- TlSe-type InTlS$_2$, gap: HSE06, wavelength: 589, thickness: 500: PBE with spin-orbit coupling, by independent particles and with the shift to HSE06's gap, where absorption reaches 1 per μm threshold energy hν for an absorption coefficient of 1 per μm including the spin-orbit interaction 2.39 eV
- BiCuSCl2 [Cmcm], gap: HSE06, wavelength: 1550, thickness: 500: PBE with spin-orbit coupling, by independent particles and with the shift to HSE06's gap, where absorption reaches 1 per μm threshold energy hν for an absorption coefficient of 1 per μm including the spin-orbit interaction 1.54 eV
- IrTe6Cl3 [R-3c], gap: HSE06, wavelength: 589, thickness: 500: PBE with spin-orbit coupling, by independent particles and with the shift to HSE06's gap, where absorption reaches 1 per μm (remark: by direct transitions alone, 0.43 eV above the indirect gap) threshold energy hν for an absorption coefficient of 1 per μm including the spin-orbit interaction 1.79 eV
- RhSc$_3$O$_6$ [R$\bar{3}$], gap: HSE06, wavelength: 589, thickness: 500: PBE with spin-orbit coupling, by independent particles and with the shift to HSE06's gap, where absorption reaches 1 per μm threshold energy hν for an absorption coefficient of 1 per μm including the spin-orbit interaction 3.98 eV
- In$_2$BeAt$_4$ [P2$_1$], gap: HSE06, wavelength: 589, thickness: 500: PBE with spin-orbit coupling, by independent particles and with the shift to HSE06's gap, where absorption reaches 1 per μm threshold energy hν for an absorption coefficient of 1 per μm including the spin-orbit interaction 2.13 eV
- AuAgLu$_2$Te$_4$ [P2$_1$], gap: HSE06, wavelength: 589, thickness: 500: PBE with spin-orbit coupling, by independent particles and with the shift to HSE06's gap, where absorption reaches 1 per μm threshold energy hν for an absorption coefficient of 1 per μm including the spin-orbit interaction 1.80 eV
- Hg4SeS3 [Pm], gap: HSE06, wavelength: 589, thickness: 500: PBE with spin-orbit coupling, by independent particles and with the shift to HSE06's gap, where absorption reaches 1 per μm (remark: by direct transitions alone, 0.63 eV above the indirect gap) threshold energy hν for an absorption coefficient of 1 per μm including the spin-orbit interaction 2.76 eV
- UCs$_2$O$_4$ [I4/mmm], gap: HSE06, wavelength: 589, thickness: 500: PBE with spin-orbit coupling, by independent particles and with the shift to HSE06's gap, where absorption reaches 1 per μm (remark: by direct transitions alone, 0.56 eV above the indirect gap) threshold energy hν for an absorption coefficient of 1 per μm including the spin-orbit interaction 3.76 eV
- ZrMg$_2$I$_6$ [P3m1], gap: HSE06, wavelength: 589, thickness: 500: PBE with spin-orbit coupling, by independent particles and with the shift to HSE06's gap, where absorption reaches 1 per μm threshold energy hν for an absorption coefficient of 1 per μm including the spin-orbit interaction 1.12 eV
- PbLiBr$_3$ [Pnma], gap: HSE06, wavelength: 589, thickness: 500: PBE with spin-orbit coupling, by independent particles and with the shift to HSE06's gap, where absorption reaches 1 per μm threshold energy hν for an absorption coefficient of 1 per μm including the spin-orbit interaction 3.49 eV